* AuV3O9 [C2/c]: DFT-r2SCAN first-neighbor distance r(V–O) 1.59 angstrom, first-neighbor distance r(Au–O) 1.96 angstrom
* Tl4Ce3NpS8 [R-3m]: r2SCAN+rVV10 formation enthalpy -1.6 eV per atom